When a (0001)-oriented surface of Al₄CoPt₂ (space group R3̄m) (20.3 Å thick layer) is calculated with PBEsol (remark: doubtful), the work function φ is 4.22 eV.
We ran MS1 on a (010)-oriented surface of AlAsGaSb (space group Cm) (10.6 Å thick layer) and found that its computed band-gap energy is 0.00 eV.
When CdO₆PtRh₂ (space group Cmmm) is calculated with r²SCAN+D3(BJ)-ATM, the DOS within ~0.4 eV of EF is 0.605 states/eV per atom.
When a (110)-oriented surface of FeTi₄ (space group I4/m) (15.0 Å thick layer) is calculated with HSE06, the computed band-gap energy is 0.00 eV.